{"compound": "tetragonal BaIr2BP", "space_group": "No. 107", "system": "neutral B_P, 25-atom cell", "method": "r²SCAN", "average nearest-neighbor outward relaxation at the defect site [angstrom]": -0.004, "largest displacement magnitude among host-lattice atoms [angstrom]": 0.066}